Formula & Symmetry & System & Theory & Result \\
\hline
lithium zinc nitride Li13Zn11N12 & No. 1 & - & PBEsol & G 88 GPa; elastic modulus 213 GPa \\
Ba4GeTe2 & No. 122 & - & r2SCAN+rVV10 & cell volume per atom 39 Å3/atom \\
dysprosium selenide DySe2 & No. 129 & - & r²SCAN & compression modulus 84 GPa \\
indium hafnium sulfide InHf4S8 & No. 160 & - & r²SCAN & E_f -1.6 eV atom⁻¹ \\
rubidium calcium chloride RbCa2Cl5 & No. 12 & - & r2SCAN+rVV10 & magnetization M 0.0 μB/atom \\
Ga24IrB7N32 & No. 1 & - & DD-r2SCANH with spin-orbit coupling & calculated bandgap energy 2.0 eV \\
NiSn & P63/mmc & - & r²SCAN & theoretical density 8.67 g cm⁻³; energy relative to competing phases -16 meV per atom; cohesive energy 4.17 eV atom⁻¹; DOS at E_F 0.48 per eV per atom \\
chromium molybdenum oxide CrMoO4 & No. 113 & - & r2SCAN+U & OER overpotential 0.31 V; ΔG_O* − ΔG_OH* 1.54 eV; free energy of adsorption ΔG_ads of OH 0.72 eV; absolute difference between 1.6 eV and the free energy change of the OH-to-O step 0.06 eV \\
Wadsley–Roth Nb9O21(PO4) & No. 82 & (100) facet & r²SCAN & surface energy per unit area 1.0 J/m² \\
Hf2B3Sb & No. 164 & - & r2SCAN+rVV10 & cell volume per atom 14 Å3/atom \\
Na2CaAl2SiO4(PO4)2 & I41/acd & - & r²SCAN & E_f -2.9 eV atom⁻¹ \\
zirconium gallium silicide Zr2GaSi3 & No. 51 & (113) facet & r²SCAN & workfunction 4.0 eV \\